{"formula": "Cs2K2AgAuSb2", "sg": "P-1", "xc": "rev-vdW-DF2", "volume [Å³/atom]": 38}
{"formula": "Ba2SrCl6", "sg": "P-62m", "xc": "r2SCAN+D3(BJ)-ATM", "mean electron mass [m_e]": 0.59}
{"formula": "orthorhombic Ti₂SiGe", "sg": "Cmmm, no. 65", "xc": "GGA-PBEsol", "lowest optical phonon at the zone centre (negative if imaginary) [cm⁻¹]": 69.12}
{"formula": "orthorhombic Ga₂AlP₂As", "sg": "Imm2, no. 44", "case": "+3% biaxial strain in the (010) plane, other dimensions held", "xc": "HSE12", "calculated band gap [eV]": 2.3}
{"formula": "orthorhombic PtBiTe", "sg": "Pmn2₁, no. 31", "case": "+2.4% uniaxial strain along [001], other dimensions held", "xc": "r²SCAN", "mean distance to the nearest neighbour [Å]": 2.781, "shortest distance from Pt to its first shell of neighbours [Å]": 2.770, "longest distance from Pt to its first shell of neighbours [Å]": 2.831}
{"formula": "triclinic HfZrPb₄", "sg": "P-1, no. 2", "xc": "GGA-PBEsol", "volume [Å³/atom]": 25}
{"formula": "orthorhombic PbSn₂S₂Se", "sg": "Cmc2₁, no. 36", "xc": "GGA-PBEsol", "remark": "without LO-TO splitting", "top optical phonon [cm-1]": 189}
{"formula": "tetragonal HfO₂", "case": "at 7.5 GPa", "xc": "M06-SX", "calculated band gap [eV]": 6.8, "expt.": "HfO2 (phase not stated): band gap 5.6 eV (approximate, gate dielectric)"}
{"formula": "monoclinic Sc₂InAl₃N₆", "sg": "Pm, no. 6", "xc": "r2SCAN+SOC", "remark": "doubtful: it includes the strain energy of another functional's geometry", "energy of formation [eV/atom]": -1.3}
{"formula": "rhombohedral K₃Cu₃As₂", "sg": "R-3m, no. 166", "xc": "PET-OMAD-S (machine-learned potential)", "elastic constant C44 [GPa]": 17.75, "Poisson's ratio (Hill average)": 0.282, "longitudinal speed of sound in a polycrystal [km/s]": 3.338, "transverse speed of sound in a polycrystal [km/s]": 1.839, "elastic Debye temperature [K]": 212.6}
{"formula": "Ir3PtAl4", "sg": "Pmmm", "xc": "GGA-PBEsol", "density of states within about 0.2 eV of the Fermi level [states/eV per atom]": 0.213, "shear modulus (Hill average) [GPa]": 112.4, "Young's modulus (Hill average) [GPa]": 290.7, "Poisson's ratio (Hill average)": 0.293, "longitudinal speed of sound in a polycrystal [km/s]": 5.357, "transverse speed of sound in a polycrystal [km/s]": 2.897}
{"formula": "monoclinic NaLiAg₂Sr₂S₄", "sg": "Cm, no. 8", "xc": "GGA-PBEsol", "mean electronic relative permittivity": 5.857, "long-wavelength refractive index (mean over directions)": 2.420}
{"formula": "Sc2SbS", "sg": "P-6m2", "xc": "LDA", "density of states within about 0.2 eV of the Fermi level [states/eV per atom]": 0.511, "mean Fermi velocity [10⁵ m/s]": 3.991, "shear modulus (Hill average) [GPa]": 52.33, "Young's modulus (Hill average) [GPa]": 131.4, "elastic constant C11 [GPa]": 129.6, "elastic constant C12 [GPa]": 47.63}
{"formula": "TiNiCu", "sg": "I4mm", "xc": "r²SCAN", "lattice constant a [Å]": 3.103, "lattice constant c [Å]": 7.867, "density [g/cm³]": 7.459, "mean distance to the nearest neighbour [Å]": 2.531}
{"formula": "rhombohedral SnCd₃SeTe₃", "sg": "R3m, no. 160", "xc": "r2SCAN+SOC", "density of states within about 0.2 eV of the Fermi level [states/eV per atom]": 0.020}
{"formula": "CsCuS", "sg": "Cmcm", "case": "+2.4% uniaxial strain along [010]", "xc": "GGA-PBEsol", "remark": "without LO-TO splitting", "top optical phonon [cm-1]": 427}
{"formula": "orthorhombic TiMo", "sg": "Cmm2, no. 35", "xc": "HSE06", "calculated band gap [eV]": 0.0}
{"formula": "In3Al2PSb4", "sg": "R3m", "case": "+3% biaxial strain in the (0001) plane, other dimensions held", "xc": "GAM", "lowest optical phonon at the zone centre (negative if imaginary) [cm⁻¹]": 26.55}
{"formula": "CaHOF", "sg": "R3m", "case": "+0.8% biaxial strain in the (0001) plane", "xc": "WC", "energy relative to the unstrained cell [meV/atom]": 0.636, "mean in-plane stress, positive in tension [GPa]": 1.006}
{"formula": "tetragonal PtS", "case": "-2.4% biaxial strain in the (110) plane, other dimensions held", "xc": "r²SCAN", "lowest optical phonon at the zone centre (negative if imaginary) [cm⁻¹]": 111.7}
{"formula": "orthorhombic Nb₂MnVPt₄", "sg": "Cmmm, no. 65", "xc": "GGA-PBEsol", "remark": "without LO-TO splitting", "top optical phonon [cm-1]": 257}
{"formula": "Hf2Cl4IBr3", "sg": "P1", "xc": "HSEsol", "calculated band gap [eV]": 3.9}
{"formula": "cubic CaMgIn₂", "sg": "Fm-3m, no. 225", "xc": "SOGGA11", "calculated band gap [eV]": 0.0}
{"formula": "monoclinic Co₂NiAl₃", "sg": "C2/m, no. 12", "case": "-1.5% biaxial strain in the (001) plane", "xc": "r²SCAN", "lowest optical phonon at the zone centre (negative if imaginary) [cm⁻¹]": 178.8}